According to r²SCAN, RbCuH2 in Fd-3m has a mean atomic volume of 14.6 Å3/atom.
At the PET-OMat-S (machine-learned potential) level, CoPd5Cu6Sn4 in Fmmm, #69 shows a mean atomic volume of 15.2 Å3/atom.
According to SevenNet-l3i5+D3(BJ) (machine-learned potential), Y4Hf2ZrO12 in P1, #1 has a mean atomic volume of 13.3 Å3/atom.
At the PBEsol level, Sc2SeS in P63/mmc, #194 shows a mean atomic volume of 18.2 Å3/atom.